Computed values

NH<sub>2</sub>/NH-terminated β-Si<sub>3</sub>N<sub>4</sub>(0001) (6.0 and 6.0 nm⁻², respectively), etch step (*N)2(*NH)SiF + HF(g) → (*N)2SiF2···*NH2 (HF adding across the Si-N back bond (to *NH), with a neighbouring group of the surface as the proton's relay), 1.50 nm² cell by RPBE//r2SCAN+rVV10 (remark: r2SCAN+rVV10 missed its lab check on barriers; a higher saddle may lie on the way; other bonds change too) → activation barrier (from the adsorbed state) 1.53 eV, transition-state energy (relative to the separated reactants) 1.13 eV
a-InGaO (In:Ga = 1:5), O atom (bonded to 3 Ga; 2.26 Å from the defect) at an O vacancy (charge +2; the missing O was bonded to 1 In and 2 Ga; nearest metals In at 1.9 Å, Ga at 2.0 Å, Ga at 2.6 Å, Ga at 2.7 Å and In at 3.3 Å) by HSE06 on r2SCAN geometries (remark: such values missed their lab check; a learned potential made the glass; includes a lasting rearrangement of the glass) → quadrupole coupling C_Q of ¹⁷O 6.42 MHz
H_i near the HfO<sub>2</sub>/GaAs(001) interface with Ga termination, 5.4 Å into the GaAs from interface 2, the lower cation-terminated (001) face of GaAs against HfO2, bonded to 1 As + 1 Ga at charge +1, bonded to 1 Ga at charge -1 by TASK (remark: one site in one model; its depth differs with its charge; the same calculation in HSE06 missed its lab check) → transition level above valence band of GaAs (+1/-1) 0.77 eV
initially bare Au(111), after adsorbing 1.1 F per nm², removal of one surface atom as AuF(g), 0.87 nm² cell by r2SCAN+rVV10 (remark: not checked against measurements; an upper bound) → removal energy (at the easiest site found, with any ligands taken from the surface) 4.34 eV
Mo<sub>2</sub>C (dimolybdenum carbide) [#60], Rh interstitial (Rh<sub>i</sub>) by optB86b-vdW on r2SCAN geometries (remark: not checked against measurements) → solution energy (against bulk Rh) 4.81 eV
magnesium aluminum oxide spinel, W on the Mg site (WMg) by r²SCAN (remark: the spin is unsure) → unpaired electrons (charge +4) 0.0, unpaired electrons (charge +3) 1, unpaired electrons (charge +2) 2, unpaired electrons (charge +1) 3, unpaired electrons (charge 0) 4, unpaired electrons (charge -2) 4
W atom occupying an Ti site in amorphous TiB<sub>2</sub>, mean over sites by RPBE on r2SCAN geometries (remark: not checked against measurements; a learned potential made the glass; sites were chosen for an easy hop of the host's atom) → barrier to hop into a neighbouring Ti vacancy 2.56 eV
a-InGaO (In:Ga = 2:1), O atom (bonded to 3 In; 3.51 Å from the defect) at interstitial H (charge -1; as a hydroxyl; nearest metals In at 2.5 Å, Ga at 2.6 Å, In at 2.6 Å, In at 2.7 Å and In at 3.3 Å) by LAK on r2SCAN geometries (remark: such values missed their lab check; a learned potential made the glass; metals trap two of the electrons, and in HSE06 such forms are almost never as stable as charge +1) → quadrupole coupling C_Q of ¹⁷O 4.00 MHz